Calculated properties

gas-phase reaction of Ni(CO)3 with PH3 giving the oxidative-addition product NiH(PH2)(CO)3 by ωB97X-D3(BJ) (remark: a species has a lower, rearranged form) => interatomic distance of the former P–H bond in the product 3.77 Å, Mayer bond order of the broken P-H bond in the product 0.10, product Ni-P bond length (bond formed by the reaction) 2.30 Å, Mayer bond order (MBO) of the newly formed Ni–P bond in the product 0.83, product Ni-H bond length (bond formed by the reaction) 1.47 Å, Mayer bond order (MBO) of the newly formed Ni–H bond in the product 0.72
prereaction complex for gas-phase formation of RhH(PH2)Cl(CO)2 from RhCl(CO)2 and PH3 by oxidative addition (OA), singlet by ωB97X-D3(BJ) => r(P–H) of the scissile bond 1.40 Å, Mayer bond order (MBO) of the P–H bond cleaved during the reaction 0.95, separation of the rhodium and phosphorus atoms between which the reaction forms a bond 2.29 Å, Mayer bond order of the new Rh–P bond made by the reaction 0.72, separation of the rhodium and hydrogen atoms between which the reaction forms a bond 3.15 Å, Mayer bond order of the new Rh–H bond made by the reaction 0.00